Simulation summary

When CuMg2(PO4)2 (P-1, triclinic) is calculated with r2SCAN+U, the shortest P–O distance is 1.51 Å, the shortest Cu–O distance is 1.92 Å and the shortest Mg–O distance is 1.99 Å.